Calculated properties

## In-Ga-Zn oxide (amorphous, 5:1:3 metal atomic ratio), In atom (bonded to 5 O; 3.99 Å from the defect) at an O vacancy (charge 0; the missing O was bonded to 2 In, 1 Ga and 1 Zn; nearest metals In at 1.6 Å, In at 2.0 Å, Zn at 2.5 Å, Ga at 2.8 Å and Zn at 3.6 Å)
r2SCAN results
remark: not checked against measurements; a learned potential made the glass; with the core hole its sign may differ
initial-state In 1s core-level shift (CLS) from the mean In binding energy in the defect-free film: 0.24 eV
change in the atom's initial-state In 1s binding energy on introducing the defect: 0.05 eV

## amorphous In-Ga-Zn oxide (In:Ga:Zn = 2:1:1), In atom (with a share of the trapped electrons; neighbours O at 2.11, 2.18, 2.18 and 2.30 Å; nearest metal In at 2.89 Å; 2.71 Å from the defect) at interstitial H (charge -1; as a hydroxyl; nearest metals Ga at 2.4 Å, Ga at 2.7 Å, In at 2.7 Å, Ga at 2.8 Å and Ga at 3.1 Å)
r2SCAN results
remark: not checked against measurements; a learned potential made the glass; the structure isn't a minimum in HSE06; it may ionize in a larger cell; metals trap two of the electrons, and in HSE06 such forms are almost never as stable as charge +1; without the cell's charged background, about 0.2 eV higher per unit of positive charge; with the core hole its sign may differ
initial-state In 1s core-level shift (CLS) from the mean In binding energy in the defect-free film: 0.22 eV
change in the atom's initial-state In 1s binding energy on introducing the defect: 0.06 eV

## amorphous indium-gallium oxide (1:1 In:Ga), In atom (neighbours O at 2.05, 2.06, 2.08 and 2.09 Å; nearest metal In at 3.29 Å; 2.22 Å from the defect) at an O vacancy (charge +2; the missing O was bonded to 3 In and 1 Ga; nearest metals In at 2.2 Å, Ga at 2.3 Å, In at 2.5 Å, In at 2.6 Å and Ga at 3.8 Å)
r2SCAN results
remark: not checked against measurements; a learned potential made the glass; without the cell's charged background, about 0.2 eV higher per unit of positive charge; with the core hole its sign may differ
initial-state In 1s core-level shift (CLS) from the mean In binding energy in the defect-free film: 0.96 eV
change in the atom's initial-state In 1s binding energy on introducing the defect: 0.71 eV

## In-Ga-Zn oxide (amorphous, 1:1:4 metal atomic ratio), In atom (neighbours O at 2.16, 2.18, 2.21, 2.26, 2.35 and 2.39 Å; nearest metal Ga at 3.12 Å; 2.72 Å from the defect) at interstitial H (charge +1; as a hydroxyl; nearest metals Zn at 2.5 Å, Zn at 2.5 Å, In at 2.6 Å, Zn at 2.7 Å and In at 2.7 Å)
r2SCAN results
remark: not checked against measurements; a learned potential made the glass; includes a lasting rearrangement of the glass; without the cell's charged background, about 0.2 eV higher per unit of positive charge; with the core hole its sign may differ
initial-state In 1s core-level shift (CLS) from the mean In binding energy in the defect-free film: 0.75 eV
change in the atom's initial-state In 1s binding energy on introducing the defect: 0.36 eV

## amorphous In-Zn oxide (In:Zn = 1:2), In atom (bonded to 5 O; to 6 O without the defect; 2.52 Å from the defect) at interstitial H (charge +1; as a hydroxyl; nearest metals Zn at 2.5 Å, In at 2.5 Å, In at 2.7 Å, In at 2.7 Å and In at 2.8 Å)
r2SCAN results
remark: not checked against measurements; a learned potential made the glass; without the cell's charged background, about 0.2 eV higher per unit of positive charge; with the core hole its sign may differ
initial-state In 1s core-level shift (CLS) from the mean In binding energy in the defect-free film: 0.43 eV
change in the atom's initial-state In 1s binding energy on introducing the defect: 0.27 eV

## amorphous In-Ga-Zn oxide (In:Ga:Zn = 2:2:1), In atom (bonded to 5 O; 3.32 Å from the defect) at interstitial H (charge -1; as H on metal; nearest metals Ga at 1.6 Å, In at 2.5 Å, Zn at 3.3 Å, Zn at 3.3 Å and In at 3.3 Å)
r2SCAN results
remark: not checked against measurements; a learned potential made the glass; usually not the lowest form at this charge; without the cell's charged background, about 0.2 eV higher per unit of positive charge; with the core hole its sign may differ
initial-state In 1s core-level shift (CLS) from the mean In binding energy in the defect-free film: -0.33 eV
change in the atom's initial-state In 1s binding energy on introducing the defect: -0.10 eV

## amorphous InGaZnO4 (cooled at 3 K/ps), In atom (bonded to 6 O; 3.32 Å from the defect) at an O vacancy holding one H (charge +1; as H on metal; the missing O was bonded to 3 In and 1 Zn; nearest metals Zn at 2.0 Å, In at 2.0 Å, In at 2.7 Å, In at 3.1 Å and Ga at 3.3 Å)
r2SCAN results
remark: not checked against measurements; a learned potential made the glass; without the cell's charged background, about 0.2 eV higher per unit of positive charge; with the core hole its sign may differ
initial-state In 1s core-level shift (CLS) from the mean In binding energy in the defect-free film: -0.54 eV
change in the atom's initial-state In 1s binding energy on introducing the defect: -0.01 eV

## In-Ga-Zn oxide (amorphous, 4:2:3 metal atomic ratio), In atom (bonded to 6 O; 2.73 Å from the defect) at interstitial H (charge -1; as a hydroxyl; nearest metals Zn at 2.3 Å, Zn at 2.5 Å, Zn at 2.7 Å, In at 2.7 Å and In at 2.8 Å)
r2SCAN results
remark: not checked against measurements; a learned potential made the glass; it may ionize in a larger cell; metals trap two of the electrons, and in HSE06 such forms are almost never as stable as charge +1; without the cell's charged background, about 0.2 eV higher per unit of positive charge; with the core hole its sign may differ
initial-state In 1s core-level shift (CLS) from the mean In binding energy in the defect-free film: 0.23 eV
change in the atom's initial-state In 1s binding energy on introducing the defect: 0.12 eV